solid hydrogen peroxide (HO) (P41212); HSE06+D3; calculated minimum direct band gap 7.305 eV
Mn3Fe5 (R32, No. 155); r2SCAN; average volume per atom 13.2 Å³ per atom
BaIrPdO6 (P312, No. 149), -2.4% biaxial strain in the (0001) plane; PBEsol; lowest zone-center optical phonon frequency (negative if imaginary) 87.28 cm-1
CrPdNi4 (F-43m, No. 216), on the lattice of WPdNi4; HSE06; magnetic moment 1.17 Bohr magnetons per atom
Ta3Cu2Al3 (P3m1); r2SCAN; average volume per atom 16.4 Å³ per atom
RbK3Se2 (P-4m2, No. 115); PET-OMAD-S (machine-learned potential); lowest zone-center optical phonon frequency (negative if imaginary) 58.31 cm-1
wolframite-type MgMoO4 (P2/c), -1.2% biaxial strain in the (001) plane; r2SCAN; strain energy per atom 2.536 meV/atom; average in-plane stress (tensile positive) -3.173 GPa
AgRhSe2 (R-3m), on the lattice of NaRhSe2; HSE06; calculated minimum direct band gap 1.253 eV